Calculations on Ti₃WN₆ (#43) with r2SCAN yield a formation energy of -1.15 eV per atom.
Calculations on Zn₃GeO₄ (#19) with r2SCAN yield a formation energy of -1.56 eV per atom.
With r2SCAN, we obtain for CrAgAl2 (P-3m1) a formation energy of -0.01 eV per atom.
Calculations on CN2S2Cl2 (P21/m) with r²SCAN+D4 yield a density of 2.20 g/cm³ and an energy above competing phases of 234 meV/atom.